| formula | system | functional | remark | lowest of the three principal elastic dipole components, charge +2, Fermi level pinned to the VBM (positive = lattice dilation) [eV] | intermediate principal value of the force dipole tensor (elastic dipole, positive for dilation of the crystal) in the +2 charge state, E$_{F}$ at the valence band top [eV] | largest principal value of the elastic dipole tensor in charge state +2 with the Fermi level at the VBM (positive for lattice expansion) [eV] |
|---|---|---|---|---|---|---|
| gallium nitride (GaN) | Fe dopant on a Ga site adjacent to Be at an interstitial site, lowest formation energy configuration for each q | HSE06 | not checked against measurements | 9.1 | 9.7 | 10.7 |